Computed values

r²SCAN run on P segregant at the coincidence interface between Mo(110) and β-Si3N4(0001), one impurity atom per 1.05 nm², near-coincidence match of 15:2 surface cells, in-plane rotation 19.5°, misfit accommodated by straining Si3N4 3.6% and 1.5% (remark: not checked against measurements; an idealized interface, with no sites tried inside the Si3N4) finished: E_seg at the most favorable segregation site, relative to a substitutional site in bulk Mo (negative if bound) = -1.64 eV
r²SCAN run on interfacial Re at coincident Mo(110)/3C-SiC(111) (Si-terminated), most compressed Mo site, solute density 1/0.84 nm⁻², coincidence cell 6:5, twist 19.5°, ε(SiC) = 2.3%, 0.2% (remark: not checked against measurements; an idealized interface, with no sites tried inside the SiC) finished: E_seg relative to a substitutional site in bulk Mo (negative if bound) = -0.20 eV
r²SCAN run on bcc Mo Σ3 (111)[1-10] symmetric tilt grain boundary containing Ni solute, most energetically favourable interstice, solute density of one atom per 0.69 nm² (remark: this method missed its lab check) finished: E_seg relative to a substitutional site in bulk Mo (negative if bound) = -1.31 eV
r²SCAN run on interfacial S in the Mo(110)/Ti-TiN(111) coincidence interface (Ti-terminated TiN), one impurity atom per 0.98 nm², near-coincidence match of 14:13 surface cells, in-plane rotation 0.8°, misfit accommodated by straining TiN 0.2% and -2.7% (remark: not checked against measurements; an idealized interface, with no sites tried inside the TiN) finished: E_seg at the most favorable segregation site, relative to a substitutional site in bulk Mo (negative if bound) = -1.47 eV
RPBE run on ruthenium at the coincidence-lattice interface of molybdenum (110) with the oxygen-terminated (0001) face of α-quartz SiO2, one impurity atom per 1.19 nm², near-coincidence match of 17:6 surface cells, in-plane rotation 4.7°, misfit accommodated by straining SiO2 -0.9% and -4.3% (remark: not checked against measurements; an idealized interface, with no sites tried inside the SiO2; the partner has distorted) finished: E_seg at the most favorable segregation site, relative to a substitutional site in bulk Mo (negative if bound) = -0.58 eV
r²SCAN run on Re impurity at the Mo(110)/bcc-Ta(110) coincidence-site-lattice interface, Γ = 1/0.63 atoms/nm², 9:8 interface supercell, twisted by 19.5°, Ta lattice strained 1.1% and 1.1% (remark: not checked against measurements; an idealized interface, with no sites tried inside the Ta; an atom of the conductor has entered the other material) finished: E_seg at the most favorable segregation site, relative to a substitutional site in bulk Mo (negative if bound) = -0.53 eV
r²SCAN run on titanium at the coincidence-lattice interface of molybdenum (110) with the nitrogen-terminated (0001) face of WC-type TaN, substitutional at the most loosely packed Mo site, 1.05 nm² per solute, 15:14 supercell matching, rotation 0.4°, in-plane strain in TaN of 1.4% and -0.7% (remark: not checked against measurements; an idealized interface, with no sites tried inside the TaN) finished: E_seg relative to a substitutional site in bulk Mo (negative if bound) = 0.18 eV